tetragonal Ba4 P4 Ta1 (space group P4$_{2}$/nmc) by r2SCAN+rVV10 -> bare plasma frequency ω$_{pl}$ 0.62 eV, v$_{F}$,rms 1.52 ×10⁵ m/s, product of electrical resistivity ρ and carrier mean free path λ 210 ×10⁻¹⁶ Ω m², minimum plasma frequency 0.61 eV, maximum Drude plasma frequency 0.65 eV, electrical resistivity times electron mean free path (ρ·λ) for transport along the best axis 200 ×10⁻¹⁶ Ω m²
Ni4Zn3Si (space group P4/mmm) by r2SCAN meta-GGA -> bare plasma frequency ω$_{pl}$ 5.46 eV, v$_{F}$,rms 6.03 ×10⁵ m/s, product of electrical resistivity ρ and carrier mean free path λ 10.9 ×10⁻¹⁶ Ω m², minimum plasma frequency 5.13 eV, maximum Drude plasma frequency 6.07 eV, electrical resistivity times electron mean free path (ρ·λ) for transport along the best axis 10.7 ×10⁻¹⁶ Ω m²
tetragonal Ba1 Ge3 Mg4 (space group P4/mmm) by r2SCAN meta-GGA -> bare plasma frequency ω$_{pl}$ 1.06 eV, v$_{F}$,rms 3.65 ×10⁵ m/s, product of electrical resistivity ρ and carrier mean free path λ 175 ×10⁻¹⁶ Ω m², minimum plasma frequency 1.01 eV, maximum Drude plasma frequency 1.08 eV, electrical resistivity times electron mean free path (ρ·λ) for transport along the best axis 167 ×10⁻¹⁶ Ω m²
Sc5Co6Al (space group Cmmm) by r2SCAN meta-GGA -> bare plasma frequency ω$_{pl}$ 2.47 eV, v$_{F}$,rms 3.71 ×10⁵ m/s, product of electrical resistivity ρ and carrier mean free path λ 31.9 ×10⁻¹⁶ Ω m², minimum plasma frequency 2.32 eV, maximum Drude plasma frequency 2.65 eV, electrical resistivity times electron mean free path (ρ·λ) for transport along the best axis 26.9 ×10⁻¹⁶ Ω m²
orthorhombic Ba1 Rh1 Sb2 (space group Cmcm) by r2SCAN+rVV10 -> bare plasma frequency ω$_{pl}$ 3.57 eV, v$_{F}$,rms 5.54 ×10⁵ m/s, product of electrical resistivity ρ and carrier mean free path λ 23.0 ×10⁻¹⁶ Ω m², minimum plasma frequency 2.65 eV, maximum Drude plasma frequency 4.43 eV, electrical resistivity times electron mean free path (ρ·λ) for transport along the best axis 16.0 ×10⁻¹⁶ Ω m²
hexagonal Mn3 Nb2 Pt1 (space group P6$_{3}$/mmc) by r2SCAN meta-GGA -> bare plasma frequency ω$_{pl}$ 1.62 eV, v$_{F}$,rms 1.49 ×10⁵ m/s, product of electrical resistivity ρ and carrier mean free path λ 30.3 ×10⁻¹⁶ Ω m², minimum plasma frequency 1.58 eV, maximum Drude plasma frequency 1.70 eV, electrical resistivity times electron mean free path (ρ·λ) for transport along the best axis 28.6 ×10⁻¹⁶ Ω m²
Sc3Ge5 (space group Fdd2) by r2SCAN meta-GGA -> bare plasma frequency ω$_{pl}$ 2.84 eV, v$_{F}$,rms 4.14 ×10⁵ m/s, product of electrical resistivity ρ and carrier mean free path λ 26.9 ×10⁻¹⁶ Ω m², minimum plasma frequency 2.13 eV, maximum Drude plasma frequency 3.47 eV, electrical resistivity times electron mean free path (ρ·λ) for transport along the best axis 19.6 ×10⁻¹⁶ Ω m²
orthorhombic As1 Fe1 Ti1 (space group Pnma) by r2SCAN meta-GGA -> bare plasma frequency ω$_{pl}$ 2.01 eV, v$_{F}$,rms 2.11 ×10⁵ m/s, product of electrical resistivity ρ and carrier mean free path λ 28.0 ×10⁻¹⁶ Ω m², minimum plasma frequency 1.91 eV, maximum Drude plasma frequency 2.18 eV, electrical resistivity times electron mean free path (ρ·λ) for transport along the best axis 23.8 ×10⁻¹⁶ Ω m²